We ran DFT-r2SCAN on scandium germanide (Sc$_{5}$Ge$_{4}$) [Pnma] and found that its phonon free energy at 50 K is 32 meV/atom, its phonon free energy at 100 K is 30 meV/atom, its phonon free energy at 200 K is 13 meV/atom, its phonon free energy at 298 K is -15 meV/atom, its phonon free energy at 600 K is -142 meV/atom and its phonon free energy at 1000 K is -370 meV/atom. When Bi$_{2}$(SeO$_{4}$)(TeO$_{3}$)$_{2}$ [C2/c] is calculated with DFT-HSE06, the optical dielectric constant is 4.07, the real part of the refractive index is 2.02, the n$_{max}$ − n$_{min}$ is 0.149, the below-bandgap Fresnel reflectance is 0.114 and the electronic polarizability volume is 28.2 Å³ per formula unit. We ran HSE06 + spin-orbit coupling on p-type conduction in cesium ytterbium chloride (Cs$_{2}$YbCl$_{4}$) [I4/mmm] (remark: The holes are so heavy that they may hop rather than move in bands, which the calculation assumes) and found that its peak thermoelectric power factor per relaxation time at 300 K is 3.9 ×10¹⁰ W/(m K² s), its peak thermoelectric power factor per relaxation time at 600 K is 2.7 ×10¹⁰ W/(m K² s) and its peak thermoelectric power factor per relaxation time at 900 K is 1.9 ×10¹⁰ W/(m K² s). We ran HSE06 + spin-orbit coupling on Ag$_{2}$CdGeTe$_{2}$Se$_{2}$ [Fmm2] and found that its intrinsic carrier concentration at 300 K is 7.7e+14 cm^-3, its intrinsic carrier concentration at 600 K is 1.7e+17 cm^-3 and its intrinsic carrier concentration at 900 K is 1.6e+18 cm^-3.